First-principles data

Q: What does r²SCAN give for an In atom (bonded to 6 O at 2.12 to 2.40 Å) in indium zinc oxide (amorphous, 5 In per 1 Zn) (defect-free, quenched sample 7) (remark: such values missed their lab check, which had only other elements; a learned potential made the glass; the sign means little, as η is near 1)?
A: The C_Q(¹¹⁵In) is 221 MHz and the EFG asymmetry parameter η is 0.91.

Task: estimate the r2SCAN+rVV10 result for the etch step *Ga + *NH2 + HF(g) + H2O(g) → *Ga-F + H2O(g) + NH3(g) (HF turning NH2 into NH3, with H2O as the proton's relay) on GaN(0001) with NH₂ (θ = 0.75) and NH₃ (θ = 0.25) coadsorbed on separate surface Ga atoms (1.05 nm² cell) (remark: not checked against measurements; the polar slab has an unscreened field).
Answer: ETS − E_intermediate 1.39 eV, ETS relative to the separated reactants -0.04 eV and Ea,rev (from an intermediate) 0.71 eV

Task: estimate the rev-vdW-DF2 on r2SCAN+rVV10 geometries result for one N2 molecule in non-crystalline Ga₂O₃ (remark: not checked against measurements; a learned potential made the glass; for the intact gas, which may also react with the glass; in some cells one of the path's saddles is unconfirmed, so the barrier may be too low, or a lower path may be missing, or the barrier is only a lower bound for its path).
Answer: median permeation barrier over 5 cells (highest point on the lowest-barrier path through the glass, relative to the free gas) 4.18 eV and median diffusion barrier over 5 cells (highest point on the lowest-barrier path through the glass, relative to the lowest-energy site) 3.34 eV

Task: estimate the rev-vdW-DF2 with HSE06 band edges result for Br on Se's site in rock-salt PbSe [Fm-3m] (with the pure elements as reservoirs) (remark: not checked against measurements).
Answer: defect formation energy at mid-gap -0.29 eV and energetically most favorable charge state, Fermi level halfway between VBM and CBM 1 e